Computed values

| formula | system | theory | remark | Mo 3d5/2 binding energy (referenced to the Fermi level, calibrated to one measured line) [eV] | Mo 3d5/2 relative binding energy (substrate line set to zero) [eV] |
|---|---|---|---|---|---|
| Mo(110) surface with a 1/2 ML (2×1) oxygen overlayer in threefold sites | surface Mo atom (bonded to H, O and 10 Mo; 1.1 Å below the adsorbate-free surface's top heavy atom) beside the adsorbed product of the step N2H4 → NHNH2* + H* (N2H4 dissociates at a bond to H), coverage 0.89 per nm² | PBEsol ΔSCF on r²SCAN+rVV10 geometries | the product may have lower forms | 228.04 | 0.15 |